Relaxed structures from a DFT study of S on O's site near the interface of amorphous HfO2 on monolayer MoS2

They can include metastable forms and reference structures, such as a clean host or a free molecule. Learned potentials proposed many of the starting structures, and made any amorphous part.

A periodic cell (H8Hf46Mo16O95S33, charge +1, net moment 1 μB), relaxed in r2SCAN+rVV10:
198
Lattice="12.6898 0 0 0 10.9897 0 0 0 19.6023" pbc="T T T"
S 4.483 1.47 1.545
S 7.654 1.462 1.509
S 6.072 4.196 1.525
S 9.279 4.183 1.53
S 12.451 4.189 1.533
S 10.858 6.933 1.485
S 1.335 6.958 1.511
S 4.473 6.98 1.537
S 7.664 6.952 1.495
S 2.939 9.726 1.547
S 9.273 9.732 1.497
S 12.45 9.718 1.5
S 1.336 1.46 1.552
S 10.864 1.47 1.556
S 2.905 4.2 1.563
S 6.069 9.734 1.553
Mo 9.257 6.034 3.046
Mo 7.665 8.787 3.044
Mo 10.869 8.776 3.025
Mo 12.44 0.525 3.091
Mo 2.91 0.552 3.112
Mo 6.079 0.561 3.095
Mo 9.24 0.553 3.067
Mo 1.329 3.286 3.118
Mo 4.5 3.296 3.102
Mo 7.67 3.294 3.065
Mo 10.855 3.302 3.104
Mo 2.915 6.042 3.09
Mo 6.08 6.043 3.059
Mo 12.44 6.035 3.064
Mo 1.338 8.789 3.061
Mo 4.502 8.798 3.102
S 1.306 1.441 4.649
S 10.818 1.442 4.646
S 7.667 1.475 4.637
S 6.102 4.227 4.625
S 9.249 4.224 4.629
S 1.331 6.961 4.626
S 4.516 6.955 4.632
S 7.676 6.963 4.596
S 10.835 6.956 4.584
S 6.108 9.705 4.644
S 9.27 9.668 4.553
S 12.44 9.664 4.598
S 4.502 1.468 4.663
S 2.93 4.22 4.668
S 12.434 4.233 4.651
S 2.908 9.696 4.652
H 8.999 10.101 6.636
H 11.428 7.408 6.796
H 9.001 3.374 7.131
O 2.474 1.982 7.229
O 11.93 10.638 7.308
O 9.168 10.735 7.349
O 12.071 2.549 7.352
H 6.296 5.406 7.361
O 12.201 7.473 7.379
Hf 10.736 1.161 7.488
O 1.581 4.721 7.637
O 6.67 6.279 7.56
O 3.634 6.6 7.593
O 5.329 3.841 7.759
O 4.311 9.736 7.835
O 8.936 2.805 7.92
O 1.916 9.722 8.012
O 5.174 1.044 8.242
Hf 3.601 4.715 8.212
Hf 3.107 0.461 8.302
Hf 1.051 2.803 8.329
O 11.078 4.899 8.421
Hf 12.672 9.254 8.432
Hf 0.115 5.804 8.548
O 7.561 8.933 8.47
Hf 6.583 2.559 8.606
Hf 3.27 8.162 8.661
Hf 5.987 10.173 8.824
O 1.316 7.452 9.112
O 7.509 0.637 9.232
O 1.027 1.075 9.312
Hf 7.189 7.01 9.251
O 10.459 0.701 9.414
O 9.107 6.361 9.415
O 10.713 8.801 9.423
Hf 9.116 10.026 9.368
O 3.031 3.164 9.542
Hf 9.59 4.33 9.615
O 7.455 4.367 9.553
O 5.283 8.032 9.611
O 0.761 4.21 10.037
O 3.616 5.583 10.108
O 3.162 0.147 10.311
O 12.162 6.49 10.423
O 0.452 9.635 10.406
O 5.964 2.496 10.492
O 11.179 3.149 10.581
O 3.055 8.257 10.821
O 8.433 8.502 10.83
O 5.805 10.535 10.769
Hf 10.191 7.305 10.907
O 8.602 2.627 10.989
O 6.497 6.194 11.097
Hf 1.166 0.469 11.183
Hf 0.894 7.831 11.195
Hf 10.342 1.518 11.297
Hf 2.731 4.028 11.31
Hf 4.604 6.888 11.336
O 8.907 10.888 11.297
Hf 7.143 1.031 11.362
O 10.24 5.288 11.402
Hf 6.801 4.133 11.512
Hf 12.17 4.65 11.617
Hf 4.053 10.134 11.814
O 1.424 5.584 11.999
O 1.752 2.279 12.111
O 11.638 8.174 12.14
O 12.062 0.723 12.227
O 4.806 4.319 12.199
O 5.199 8.554 12.532
O 2.104 10.251 12.519
Hf 8.251 9.269 12.733
O 6.844 2.403 13.003
O 8.156 4.649 13.004
O 9.257 7.369 12.966
O 4.501 0.532 13.091
O 1.503 7.911 13.093
O 7.137 10.864 13.13
O 3.716 6.547 13.198
O 9.829 1.675 13.295
O 12.314 3.643 13.407
O 9.949 9.814 13.522
O 2.671 4.096 13.64
O 12.235 6.233 13.836
Hf 11.017 7.946 14.029
Hf 1.295 2.605 14.138
Hf 1.728 6.113 14.051
Hf 11.182 0.336 14.154
O 5.988 5.968 14.188
Hf 8.544 2.994 14.252
Hf 4.567 4.513 14.299
Hf 8.034 6.243 14.348
Hf 1.618 9.478 14.346
Hf 5.926 0.93 14.362
Hf 4.976 7.75 14.394
O 7.184 8.275 14.38
O 12.248 9.559 14.609
O 1.667 0.485 14.77
O 4.779 2.565 15.013
O 3.523 9.173 15.023
O 9.991 6.189 15.117
Hf 11.543 4.764 15.23
O 12.44 1.793 15.359
O 0.928 4.628 15.403
O 7.552 1.771 15.513
O 10.166 3.257 15.489
O 7.803 4.488 15.483
O 3.436 5.867 15.489
O 1.338 7.699 15.558
O 5.892 10.309 15.624
O 10.207 0.506 15.834
O 9.649 8.733 15.929
O 2.249 2.647 16.098
O 7.855 6.834 16.447
O 5.235 7.793 16.427
Hf 7.299 8.84 16.533
O 5.277 4.497 16.575
O 11.87 6.394 16.605
Hf 1.272 0.809 16.799
Hf 4.326 9.767 16.856
Hf 4.263 2.505 16.984
O 3.379 0.563 17.096
Hf 11.202 2.081 17.051
Hf 10.015 7.089 17.122
O 11.856 4.029 17.19
O 8.125 10.535 17.22
Hf 1.249 4.023 17.334
Hf 7.236 5.002 17.328
Hf 0.606 7.55 17.338
O 12.093 0.122 17.42
Hf 3.944 5.87 17.423
Hf 10.216 10.189 17.415
Hf 7.734 1.523 17.49
O 5.76 1.505 17.764
O 1.819 6.007 17.871
O 11.397 8.461 17.884
O 3.297 3.992 18.027
O 2.915 8.702 17.95
O 0.614 2.242 18.05
O 5.918 9.312 18.147
O 9.748 1.278 18.195
O 7.787 3.376 18.169
O 9.132 5.595 18.238
S 1.526 9.66 18.233
O 8.778 8.43 18.266
O 5.742 6.032 18.502
H 9.487 4.924 18.837
H 6.21 9.937 18.826
H 5.929 6.736 19.138
H 8.522 8.241 19.178

A periodic cell (H8Hf46Mo16O95S33, charge +2), relaxed in HSE06+D3(BJ):
198
Lattice="12.6898 0 0 0 10.9897 0 0 0 19.6023" pbc="T T T"
S 4.281 1.186 1.541
S 7.466 1.196 1.547
S 2.686 3.925 1.548
S 5.871 3.937 1.532
S 1.108 6.698 1.53
S 4.274 6.694 1.541
S 10.629 6.694 1.545
S 2.706 9.443 1.542
S 1.108 1.193 1.562
S 10.641 1.194 1.593
S 9.067 3.945 1.561
S 12.224 3.937 1.55
S 7.462 6.681 1.561
S 5.874 9.43 1.575
S 12.21 9.443 1.565
S 9.042 9.453 1.582
Mo 2.699 0.279 3.088
Mo 5.87 0.279 3.086
Mo 9.035 0.287 3.111
Mo 12.23 0.27 3.111
Mo 1.114 3.022 3.101
Mo 4.289 3.02 3.073
Mo 7.459 3.031 3.075
Mo 10.644 3.043 3.107
Mo 2.698 5.77 3.065
Mo 5.869 5.768 3.07
Mo 9.045 5.777 3.091
Mo 12.224 5.779 3.074
Mo 1.118 8.521 3.075
Mo 4.283 8.519 3.087
Mo 7.449 8.51 3.097
Mo 10.639 8.518 3.087
S 1.121 1.186 4.633
S 4.288 1.194 4.618
S 7.438 1.21 4.629
S 10.631 1.206 4.642
S 2.719 3.949 4.613
S 5.87 3.942 4.604
S 9.037 3.951 4.628
S 12.233 3.973 4.624
S 1.129 6.686 4.606
S 4.284 6.678 4.602
S 7.447 6.679 4.62
S 10.635 6.686 4.617
S 2.699 9.43 4.621
S 5.865 9.434 4.635
S 9.039 9.415 4.61
S 12.235 9.415 4.614
H 9.044 10.142 6.663
H 11.362 7.462 6.87
H 9.03 3.393 7.104
O 2.555 2.032 7.166
O 12.128 2.588 7.309
O 12.208 7.536 7.322
O 11.997 10.695 7.266
O 9.242 10.786 7.35
H 6.356 5.448 7.449
Hf 10.802 1.201 7.508
O 1.679 4.777 7.564
O 6.749 6.322 7.595
O 3.728 6.657 7.616
O 5.413 3.918 7.796
O 4.397 9.827 7.797
O 8.984 2.849 7.905
O 1.984 9.796 7.943
Hf 3.679 4.775 8.239
Hf 3.178 0.53 8.258
O 5.255 1.123 8.251
Hf 1.126 2.867 8.254
O 11.096 5.004 8.322
Hf 0.047 9.3 8.371
Hf 0.173 5.843 8.469
O 7.625 9.028 8.466
Hf 6.661 2.623 8.648
Hf 3.336 8.259 8.597
Hf 6.055 10.262 8.833
O 1.376 7.514 9
O 7.592 0.707 9.265
O 1.132 1.145 9.257
Hf 7.254 7.117 9.253
O 10.542 0.747 9.431
O 9.151 6.432 9.395
O 10.779 8.864 9.383
Hf 9.185 10.097 9.384
O 3.071 3.24 9.54
O 7.554 4.383 9.589
Hf 9.672 4.403 9.558
O 5.359 8.142 9.589
O 0.721 4.273 9.862
O 3.753 5.593 10.141
O 3.252 0.194 10.268
O 12.256 6.553 10.35
O 0.543 9.687 10.34
O 6.056 2.556 10.544
O 11.21 3.188 10.506
O 3.108 8.294 10.725
Hf 10.272 7.354 10.845
O 8.519 8.578 10.82
O 5.913 10.605 10.784
Hf 1.257 0.52 11.114
O 8.674 2.665 11.058
O 6.539 6.249 11.073
Hf 0.998 7.873 11.092
Hf 10.415 1.591 11.316
O 10.345 5.346 11.329
Hf 4.666 7.009 11.289
O 9.007 10.953 11.334
Hf 7.231 1.103 11.417
Hf 2.962 4.055 11.363
Hf 6.907 4.199 11.548
Hf 12.276 4.671 11.5
Hf 4.167 10.274 11.818
O 1.541 5.568 11.932
O 11.753 8.235 12.05
O 1.955 2.278 12.061
O 12.165 0.783 12.226
O 4.906 4.275 12.26
O 2.2 10.291 12.443
O 5.215 8.644 12.492
Hf 8.357 9.337 12.741
O 9.39 7.443 12.912
O 8.275 4.743 13.03
O 1.582 7.916 13.003
O 4.658 0.648 13.081
O 6.993 2.484 13.076
O 12.55 3.654 13.211
O 3.843 6.562 13.167
O 7.249 10.933 13.181
O 9.965 1.779 13.35
O 10.03 9.867 13.632
O 2.743 4.149 13.679
O 12.32 6.314 13.898
Hf 11.175 8.051 13.905
Hf 1.364 2.66 14.009
Hf 1.819 6.134 13.997
Hf 11.296 0.41 14.154
O 6.104 6.015 14.195
Hf 1.72 9.497 14.226
Hf 8.654 3.117 14.27
Hf 5.123 7.814 14.341
O 7.244 8.329 14.252
Hf 6.041 0.998 14.429
Hf 4.663 4.6 14.359
Hf 8.15 6.379 14.363
O 12.367 9.625 14.556
O 1.739 0.506 14.697
O 3.61 9.204 14.913
O 4.878 2.629 15.041
O 10.095 6.636 15.217
O 12.539 1.849 15.325
O 10.39 3.588 15.432
O 7.971 4.611 15.515
O 0.942 4.816 15.484
Hf 11.596 5.249 15.535
O 3.498 5.953 15.486
O 1.427 7.745 15.464
O 7.682 1.88 15.607
O 5.914 10.44 15.728
O 10.401 0.683 15.891
O 2.311 2.721 16.069
O 9.322 9.117 16.229
O 7.87 6.979 16.387
O 5.401 7.933 16.362
O 5.345 4.595 16.56
Hf 1.412 0.922 16.653
Hf 7.232 9.006 16.707
Hf 11.26 2.406 16.912
O 11.879 6.905 16.912
Hf 4.19 9.664 16.856
Hf 4.328 2.619 16.992
O 3.409 0.577 17.084
Hf 1.331 4.068 17.34
O 11.94 4.305 17.337
Hf 7.262 5.175 17.314
Hf 9.867 7.453 17.342
Hf 1.028 7.653 17.323
Hf 3.941 6.082 17.443
O 12.311 10.795 17.357
Hf 10.053 10.524 17.534
Hf 7.719 1.748 17.609
O 3.123 8.098 17.65
O 8.042 10.711 17.774
O 5.768 1.683 17.882
O 0.507 2.259 17.89
O 3.344 4.081 18.01
O 1.819 5.971 17.961
O 9.859 1.622 18.122
O 9.27 5.626 18.078
O 5.697 9.585 18.222
S 0.822 10.044 18.246
O 7.722 3.574 18.282
O 8.037 8.099 18.447
O 10.67 8.881 18.441
O 5.757 6.196 18.489
H 5.947 10.414 18.643
H 9.639 4.984 18.685
H 6.064 7 18.925
H 8.173 8.679 19.202

A periodic cell (H8Hf46Mo16O95S33, charge +2), relaxed in HSE06+D3(BJ):
198
Lattice="12.6898 0 0 0 10.9897 0 0 0 19.6023" pbc="T T T"
S 4.369 1.448 1.538
S 7.554 1.447 1.532
S 5.964 4.181 1.53
S 1.206 6.938 1.52
S 7.555 6.939 1.519
S 10.731 6.928 1.524
S 4.363 6.951 1.534
S 2.804 9.701 1.528
S 9.152 9.716 1.533
S 12.304 9.703 1.534
S 1.203 1.445 1.556
S 10.74 1.458 1.582
S 2.781 4.178 1.555
S 9.162 4.179 1.558
S 12.319 4.178 1.553
S 5.957 9.71 1.555
Mo 1.213 8.771 3.048
Mo 2.792 0.531 3.083
Mo 5.962 0.541 3.078
Mo 9.132 0.538 3.084
Mo 12.319 0.519 3.098
Mo 1.208 3.271 3.104
Mo 4.381 3.276 3.076
Mo 7.553 3.28 3.069
Mo 10.737 3.287 3.112
Mo 2.794 6.024 3.066
Mo 5.964 6.026 3.051
Mo 9.136 6.026 3.064
Mo 12.32 6.024 3.068
Mo 4.377 8.776 3.073
Mo 7.547 8.771 3.051
Mo 10.736 8.764 3.052
S 1.206 1.428 4.626
S 4.379 1.448 4.618
S 10.713 1.435 4.638
S 7.54 1.456 4.618
S 2.812 4.201 4.621
S 5.969 4.207 4.597
S 9.126 4.208 4.621
S 12.325 4.218 4.632
S 1.221 6.945 4.597
S 4.386 6.939 4.596
S 7.544 6.948 4.588
S 10.719 6.939 4.59
S 2.789 9.679 4.607
S 5.971 9.687 4.61
S 9.136 9.659 4.564
S 12.327 9.652 4.587
H 9.047 10.127 6.668
H 11.357 7.429 6.869
H 9.045 3.389 7.142
O 2.52 2.019 7.208
O 12.089 2.573 7.328
O 12.19 7.507 7.345
O 11.931 10.668 7.273
H 6.334 5.408 7.438
O 9.197 10.772 7.364
Hf 10.754 1.195 7.541
O 1.626 4.754 7.607
O 6.757 6.269 7.574
O 3.676 6.607 7.634
O 5.364 3.87 7.807
O 4.34 9.784 7.816
O 8.985 2.804 7.912
O 1.936 9.767 7.96
O 5.213 1.071 8.241
Hf 3.131 0.503 8.287
Hf 1.075 2.845 8.301
Hf 3.629 4.723 8.266
O 11.052 4.98 8.366
Hf 12.687 9.284 8.381
Hf 0.133 5.816 8.537
O 7.6 8.97 8.479
Hf 6.621 2.571 8.64
Hf 3.282 8.215 8.611
Hf 6.018 10.206 8.823
O 1.324 7.502 9.055
O 7.543 0.651 9.261
O 1.066 1.111 9.278
Hf 7.232 7.052 9.254
O 10.746 8.818 9.41
Hf 9.149 10.046 9.395
O 10.499 0.71 9.452
O 9.123 6.387 9.45
O 3.007 3.196 9.575
O 7.529 4.323 9.579
Hf 9.65 4.369 9.611
O 5.327 8.076 9.578
O 0.632 4.247 9.893
O 3.713 5.542 10.168
O 3.19 0.191 10.302
O 12.24 6.527 10.434
O 0.471 9.69 10.352
O 6.003 2.495 10.523
O 11.165 3.158 10.601
O 3.085 8.285 10.74
O 8.487 8.521 10.846
O 5.828 10.553 10.764
Hf 10.252 7.324 10.906
Hf 1.205 0.51 11.146
O 8.613 2.602 11.077
O 6.504 6.183 11.068
Hf 0.929 7.918 11.137
Hf 10.358 1.533 11.343
Hf 4.644 6.965 11.282
O 8.942 10.895 11.33
Hf 7.165 1.028 11.411
Hf 2.956 3.993 11.416
O 10.32 5.319 11.379
Hf 6.864 4.121 11.535
Hf 12.248 4.656 11.589
Hf 4.091 10.19 11.81
O 1.531 5.424 11.991
O 1.81 2.29 12.107
O 11.699 8.22 12.134
O 12.116 0.737 12.237
O 4.894 4.193 12.277
O 5.198 8.584 12.508
O 2.117 10.226 12.452
Hf 8.334 9.278 12.754
O 8.226 4.634 13.006
O 9.34 7.379 12.962
O 1.584 7.859 13.017
O 4.556 0.55 13.1
O 6.9 2.376 13.06
O 3.795 6.502 13.138
O 7.169 10.835 13.162
O 9.889 1.638 13.36
O 12.354 3.61 13.393
O 10.025 9.804 13.571
O 2.777 4.046 13.697
O 12.29 6.186 13.721
Hf 1.82 6.088 14.005
Hf 11.113 7.916 14.018
Hf 11.274 0.302 14.144
Hf 1.334 2.625 14.101
O 6.051 5.948 14.165
Hf 8.567 2.972 14.263
Hf 8.089 6.236 14.33
Hf 5.043 7.729 14.342
O 7.24 8.263 14.334
Hf 1.682 9.43 14.275
Hf 5.959 0.872 14.431
Hf 4.659 4.485 14.386
O 12.335 9.53 14.589
O 1.714 0.454 14.721
O 3.57 9.12 14.977
O 4.857 2.523 15.082
O 10.031 6.164 15.084
Hf 11.607 4.795 15.168
O 12.524 1.774 15.385
O 0.982 4.605 15.37
O 10.235 3.249 15.484
O 7.842 4.476 15.474
O 3.49 5.898 15.468
O 1.388 7.683 15.473
O 7.619 1.73 15.56
O 5.882 10.275 15.691
O 10.467 0.418 15.939
O 9.658 8.733 15.965
O 2.332 2.636 16.105
O 5.395 7.786 16.336
O 11.941 6.541 16.419
O 7.899 6.822 16.417
Hf 7.305 8.836 16.518
O 5.302 4.493 16.573
Hf 1.448 0.86 16.696
Hf 4.238 9.533 16.904
Hf 11.231 2.169 16.997
Hf 4.335 2.558 17.044
O 3.459 0.479 17.106
Hf 10.064 7.058 17.095
O 11.864 4.125 17.16
Hf 1.262 4.013 17.312
Hf 7.225 5.024 17.3
Hf 0.725 7.598 17.297
O 8.149 10.536 17.277
Hf 3.849 6.06 17.437
Hf 7.772 1.542 17.544
Hf 10.183 10.121 17.459
O 12.334 10.782 17.529
O 3.109 8.024 17.682
O 5.824 1.618 17.887
O 0.53 2.204 17.944
O 1.654 5.938 17.907
O 11.398 8.398 17.938
O 3.278 4.055 18.008
O 7.901 3.416 18.123
O 9.862 1.255 18.181
O 5.908 9.247 18.165
S 0.939 9.987 18.239
O 9.134 5.639 18.263
O 8.794 8.402 18.26
O 5.704 6.072 18.481
H 9.476 4.901 18.773
H 6.171 9.919 18.799
H 5.913 6.85 19.006
H 8.545 8.176 19.158

A periodic cell (H8Hf46Mo16O95S33, charge +1, net moment 1 μB), relaxed in HSE06+D3(BJ):
198
Lattice="12.6898 0 0 0 10.9897 0 0 0 19.6023" pbc="T T T"
S 7.64 1.356 1.543
S 6.054 4.101 1.549
S 10.838 6.843 1.526
S 1.32 6.854 1.549
S 7.643 6.854 1.535
S 9.247 9.619 1.549
S 12.423 9.609 1.543
S 1.315 1.354 1.573
S 4.467 1.358 1.57
S 10.84 1.364 1.575
S 2.889 4.097 1.584
S 9.256 4.094 1.55
S 12.431 4.095 1.557
S 4.463 6.87 1.579
S 2.923 9.608 1.58
S 6.051 9.612 1.587
Mo 2.893 0.443 3.118
Mo 12.419 0.43 3.102
Mo 6.062 0.45 3.106
Mo 9.231 0.451 3.084
Mo 1.309 3.182 3.12
Mo 4.483 3.189 3.106
Mo 7.653 3.193 3.072
Mo 10.837 3.2 3.102
Mo 2.896 5.937 3.105
Mo 6.067 5.938 3.081
Mo 9.237 5.939 3.063
Mo 12.422 5.937 3.079
Mo 1.318 8.684 3.08
Mo 4.484 8.686 3.126
Mo 7.65 8.681 3.077
Mo 10.843 8.677 3.06
S 1.292 1.341 4.644
S 7.649 1.374 4.626
S 10.809 1.355 4.628
S 6.081 4.112 4.619
S 9.232 4.12 4.616
S 12.415 4.127 4.635
S 4.493 6.842 4.639
S 10.817 6.849 4.593
S 1.311 6.856 4.627
S 7.659 6.854 4.608
S 2.886 9.592 4.649
S 6.085 9.602 4.648
S 9.248 9.576 4.575
S 12.423 9.573 4.604
S 4.482 1.362 4.65
S 2.907 4.108 4.65
H 9.044 10.123 6.652
H 11.324 7.446 6.891
H 9.02 3.407 7.133
O 2.485 2.035 7.221
O 12.066 2.577 7.328
O 11.909 10.665 7.268
O 9.164 10.783 7.34
H 6.29 5.44 7.431
O 12.163 7.521 7.355
Hf 10.736 1.193 7.524
O 1.591 4.764 7.61
O 6.709 6.304 7.561
O 3.632 6.626 7.633
O 5.32 3.891 7.795
O 4.305 9.797 7.815
O 8.949 2.826 7.905
O 1.905 9.778 7.967
O 5.171 1.09 8.234
Hf 3.097 0.513 8.293
Hf 1.043 2.856 8.32
Hf 3.59 4.742 8.274
O 11.022 4.988 8.363
Hf 12.661 9.294 8.407
Hf 0.098 5.827 8.543
O 7.559 8.984 8.467
Hf 6.583 2.597 8.633
Hf 3.251 8.227 8.627
Hf 5.981 10.225 8.819
O 1.292 7.513 9.063
O 7.502 0.674 9.231
O 1.028 1.121 9.29
Hf 7.193 7.064 9.255
O 10.469 0.715 9.426
O 9.091 6.408 9.438
O 10.71 8.839 9.404
Hf 9.108 10.061 9.378
O 2.974 3.219 9.586
O 7.475 4.372 9.562
Hf 9.602 4.385 9.607
O 5.288 8.093 9.58
O 0.613 4.263 9.908
O 3.669 5.573 10.167
O 3.156 0.199 10.298
O 12.194 6.537 10.425
O 0.453 9.693 10.372
O 5.958 2.527 10.505
O 11.133 3.182 10.576
O 3.05 8.302 10.757
O 8.448 8.542 10.826
O 5.797 10.578 10.757
Hf 10.215 7.343 10.908
O 8.577 2.639 11.01
O 6.47 6.215 11.072
Hf 1.168 0.53 11.167
Hf 0.893 7.907 11.161
Hf 10.322 1.556 11.31
Hf 4.605 6.979 11.302
O 8.893 10.926 11.295
Hf 7.126 1.064 11.395
Hf 2.899 4.026 11.431
O 10.276 5.335 11.378
Hf 6.82 4.151 11.533
Hf 12.204 4.668 11.593
Hf 4.054 10.212 11.812
O 1.481 5.487 11.989
O 1.787 2.306 12.122
O 11.665 8.222 12.122
O 12.067 0.771 12.205
O 4.85 4.245 12.268
O 5.175 8.615 12.505
O 2.093 10.274 12.483
Hf 8.291 9.314 12.732
O 9.297 7.409 12.946
O 6.867 2.423 13.017
O 8.184 4.676 12.997
O 1.547 7.898 13.038
O 4.527 0.599 13.065
O 7.139 10.881 13.148
O 3.756 6.539 13.153
O 9.841 1.703 13.294
O 12.343 3.657 13.383
O 9.99 9.845 13.5
O 2.736 4.089 13.693
O 12.264 6.244 13.786
Hf 1.763 6.117 14.026
Hf 11.054 7.972 14.02
Hf 11.212 0.37 14.139
Hf 1.311 2.633 14.146
O 6.021 5.994 14.166
Hf 8.547 3.021 14.255
Hf 8.065 6.281 14.334
Hf 5.013 7.776 14.347
O 7.222 8.314 14.324
Hf 1.628 9.471 14.305
Hf 5.918 0.919 14.412
Hf 4.616 4.535 14.397
O 12.274 9.589 14.561
O 1.674 0.457 14.789
O 3.522 9.125 14.992
O 4.798 2.557 15.068
O 10.021 6.22 15.09
Hf 11.572 4.803 15.204
O 12.457 1.816 15.326
O 0.951 4.618 15.378
O 7.539 1.808 15.521
O 10.187 3.298 15.454
O 7.814 4.535 15.467
O 3.444 5.924 15.479
O 1.312 7.722 15.508
O 5.817 10.329 15.665
O 10.199 0.551 15.796
O 9.728 8.758 15.89
O 2.256 2.617 16.112
O 5.415 7.855 16.316
O 7.893 6.886 16.418
Hf 7.274 8.895 16.491
O 5.271 4.531 16.567
O 11.909 6.455 16.56
Hf 1.316 0.804 16.802
Hf 4.195 9.557 16.91
Hf 11.21 2.102 17.004
Hf 4.268 2.51 17.031
O 3.421 0.514 17.121
Hf 10.06 7.117 17.097
O 11.847 4.053 17.162
O 8.118 10.585 17.196
O 12.085 0.123 17.325
Hf 1.231 4.003 17.323
Hf 7.199 5.072 17.292
Hf 0.69 7.596 17.338
Hf 10.219 10.207 17.357
Hf 7.743 1.583 17.495
Hf 3.827 6 17.454
O 3.205 7.962 17.694
O 5.796 1.619 17.875
O 1.651 5.927 17.931
O 11.437 8.479 17.888
O 0.571 2.228 18.034
O 3.261 4.014 18.022
O 7.829 3.459 18.121
O 9.767 1.303 18.177
O 9.121 5.676 18.248
O 8.821 8.493 18.223
O 5.891 9.327 18.158
S 1.392 9.8 18.382
O 5.692 6.12 18.483
H 9.477 4.919 18.72
H 6.158 10.062 18.715
H 5.875 6.957 18.919
H 8.59 8.346 19.142
